First-principles data

| crystal | space group | functional | remark | mixing enthalpy with respect to Pm-3m NiMn and Pm-3m CoMn [meV per atom] |
|---|---|---|---|---|
| tetragonal CoNiMn2 | #123 | DFT (LDA) | doubtful: it includes the strain energy of another functional's geometry | 19.03 |
| Co3NiMn4 | Im-3m | DFT-PBEsol | doubtful | 11.64 |